DFT results

## silicon(IV) oxide (SiO2), primary knock-on silicon atom, α-quartz structure, PKA coordinated by 4 O, 180-atom supercell, T = 0 K, recoil direction ~3° from [11-20] and 56° from the direction to a bonded neighbor, impact parameter 0.3 Å to the Si atom 4.9 Å ahead
r2SCAN molecular dynamics results
max. KE of any other atom (E_PKA = 11.9 eV): 3.0 eV
max. KE of any other atom (E_PKA = 14.3 eV): 2.7 eV
max. KE of any other atom (E_PKA = 17.2 eV): 2.7 eV
max. KE of any other atom (E_PKA = 20.6 eV): 2.6 eV
max. KE of any other atom (E_PKA = 24.8 eV): 2.9 eV
max. KE of any other atom (E_PKA = 29.7 eV): 3.6 eV

## OSG network (SiCOH) of composition Si30C10O55H30 with a third as many CH3 groups as silicon atoms, reaction Si-CH3 + CH3OH → Si-OCH3 + CH4 of one molecule with one Si-CH3 bond, at one 1.83 Å bond picked as typical, with the attacked Si bonded to O at 1.61, O at 1.63, O at 1.65 and C at 1.83 Å, and the leaving C to 3 H and 1 Si at angles of 110°, 111° and 112° to the bond, in the product
r2SCAN+rVV10 results
remark: the glass is a bond-switching model
distance from the molecule-derived O to the attacked Si site: 1.61 angstrom

## AlN with 33.3% cation-site Y doping in the layered-hexagonal (h-BN-type) phase, layers held planar, epitaxial constraint: wurtzite-phase (0001), biaxial strain -1%, single quasirandom configuration, Al32Y16N48
r2SCAN+rVV10 results
mean Bader charge on Al atoms: 2.49 e
mean Bader charge on Y atoms: 1.95 e
mean Bader charge on N atoms: -2.31 e

## cobalt monoaluminide (CoAl) in Pm-3m, pure shear stress on the (112) plane in the [-1-11] direction
DFT (r2SCAN) results
smallest cobalt–cobalt separation at maximum stress between atoms that were neighbours at zero strain: 2.64 angstrom
longest Co–Co bond length at peak stress (bonds as defined in the unstrained crystal): 3.32 angstrom
smallest aluminum–aluminum separation at maximum stress between atoms that were neighbours at zero strain: 2.64 angstrom
longest Al–Al bond length at peak stress (bonds as defined in the unstrained crystal): 3.32 angstrom
min. Co-Al distance at max. stress (neighbors defined at zero strain): 2.43 angstrom
longest Co-Al distance at maximum stress among pairs that are neighbours in the undeformed lattice: 2.56 angstrom

## monoclinic hafnium(IV) oxide in P21/c, N–N defect pair (N(O)–N(O)), 4-fold Hf-coordinated O site (mean distance 2.20 Å) and 4-fold Hf-coordinated O site (mean distance 2.20 Å), total magnetic moment 1 μB for q = -1 and 0 μB for q = -2, metastable configuration for q = -2
HISS + one-dimensional multiphonon theory with HSE06 coupling results
remark: one charge is never the lowest (negative U); the pair isn't bound at some charges; the host also self-traps holes; from an extrapolated curve; other routes probably dominate; depends on where the coupling is taken; such values missed their lab check badly, and real capture can be far faster
direct NMP hole capture cross section, 300 K, charge state -2: 7.3e-22 cm²

## Ta on Ru's site in amorphous Ru50Ti50, mean over sites
DFT (r2SCAN) results
remark: this method missed its lab check; a learned potential made the glass; only 2 sites gave a value; sites were chosen for an easy hop of the host's atom
Q − Q_self for the vacancy hop, with Ru as the self-diffusing atom (barrier difference less binding): 0.29 eV

## HF2⁻-mediated Hf–O bond cleavage in the Hf(OSiH3)2(OH)-OSiH3 cluster model of hafnium silicate in aqueous solution, plus 3 explicit H2O, etchant conc. 1 M, route beginning with attachment of the incoming group to the metal
ωB97M-V/C-PCM//B3LYP-D4 results
remark: this method missed its lab check; includes the metal's uptake of water; the metal may hold too few waters; forms with a further bridge, which can be much lower, were left out
Gibbs free energy at 25 °C of the 3rd intermediate (bond uncleaved, newly coordinated non-aqua ligand on the metal) minus that of the isolated reactants: -116.0 kJ/mol
G(TS4) − G(separated reactants) for Hf-O cleavage at 25 °C: -64.2 kJ/mol
G_rel of the product complex (25 °C, reference: infinitely separated reactants): -120.1 kJ/mol

## interface between bcc vanadium (110) and fcc iridium (111), bottom-to-top order, commensurate at 15:14 surface unit cells, ≤1.8% strain, close-packed directions aligned
DFT (r2SCAN) results
remark: this method missed its lab check; an idealized interface
work of adhesion between bottom V and top Ir: 6.27 J m-2

## amorphous In-Ga-Zn-O (In:Ga:Zn = 2:1:2), O atom (bonded to 2 In and 2 Zn; 3.22 Å from the defect) (the lower in coupling of 2 such) at an O vacancy holding two H (charge 0; as two H on metals; the missing O was bonded to 2 In and 1 Zn; nearest metals Zn at 2.0 Å, In at 2.1 Å, Zn at 2.9 Å, In at 3.1 Å and Zn at 3.4 Å)
LAK on r2SCAN geometries results
remark: such values missed their lab check; a learned potential made the glass; includes a lasting rearrangement of the glass
¹⁷O C_Q: 2.96 MHz

## C-type yttrium sesquioxide, Zn replacing Y, charge -2, spin 1/2, on the Y site with 6 O at a mean 2.28 Å, about C1 symmetry, nucleus: O with 1 Zn at 2.07 Å and 3 Y at 2.23 to 2.30 Å, 2.07 Å from the atom with the most spin
r2SCAN on HSE06 geometries results
remark: this charge is never the stable one; in a test radical the isotropic part was over 25% off the all-electron value
a_iso(¹⁷O): -69.2 MHz
¹⁷O anisotropic HFCC A_aniso (A∥ = A_iso + 2A_aniso): -11.2 MHz

## the gas-phase reaction TiEt4 + H2S → TiEt3(SH) + C2H6
transition-state theory on ωB97M(2)//PBE0-D3(BJ) results
remark: not checked against measurements; the barrier from the reactants' complex may be much higher
lg(k′/s⁻¹) at 200 °C and 100 Pa coreactant partial pressure, pseudo-first-order: -2.2
lg(k′/s⁻¹) at 300 °C and 100 Pa coreactant partial pressure, pseudo-first-order: -1.6

## hexagonal wurtzite ZnO(0001) surface hydroxylated with 5.6 bridge-bonded OH per nm², reaction OH* + H2O2 → OOH* + H2O (surface group's replacement), lateral cell area of 1.08 nm²
RPBE//r2SCAN+rVV10 results
remark: not checked against measurements; the polar slab has an unscreened field
E_ads of the unreacted molecule (negative = bound): -0.86 eV

## SiHI2–H bond-breaking step SiH2I2* → SiHI2* + H* on Si-terminated NiSi2(111) with 7.8 CO nm⁻² preadsorbed, lateral cell area: 1.15 nm²
rev-vdW-DF2 results
remark: this method missed its lab check on clean surfaces' barriers; the surface itself rearranges; the layer rearranges into a lower form than its reference; the layer has a lower arrangement that the search missed; counts from the reactant's rearranged layer; the top may be too high, as its layer is in a higher form than the reactant's; the layer is metastable
transition-state energy relative to the adsorbed reactant: 0.98 eV

## pristine Cu(100), Si atom (bonded to 2 N and 2 C) of intact adsorbed SiMe2(NMe2)2, coverage = 0.99/nm2
r2SCAN on r2SCAN+rVV10 geometries results
atoms-in-molecules (AIM) charge on Si in the ground state: 2.91 e

## hafnium zirconate (HfZrO4) in Pc, vacancy–H defect pair (V(O)–H(i)), at an O site coordinated by 2 Hf and 2 Zr (mean distance 2.19 Å), magnetic moment 1 μB in charge state 0 and 0 μB in charge state -1, metastable configuration in charge state 0
DD-r2SCAN results
remark: one charge is never the lowest (negative U); one vibration describes it poorly; from an extrapolated curve; such barriers missed their lab check, and real ones can be far lower
classical activation energy for electron capture at charge 0, from the CC diagram: 0.01 eV

## germanium (Ge) in Fd-3m, interstitial cobalt atom at a 30° Shockley partial dislocation, Burgers vector 1/6⟨112⟩, line along ⟨110⟩, glide plane (111), core structure: glide set, with its core atoms paired along the line, one defect per 16.1 Å of line
HSE06 on r2SCAN geometries results
remark: the same calculation in r2SCAN missed its lab check in Si; an electronic state is unsure
defect–dislocation interaction energy, attraction counted as positive, Fermi energy 0.11 eV above the valence band edge: 0.23 eV
defect–dislocation interaction energy, attraction counted as positive, Fermi energy 0.61 eV above the valence band edge: 0.26 eV